Computed values

PdNi2Ga (P4/mmm) was studied in BLYP, where its heat of formation equals -0.2 eV/atom.

Within TPSS, L21 InMnPd2 (at 10 GPa) is found to have an atomic volume of 15 Å3/atom.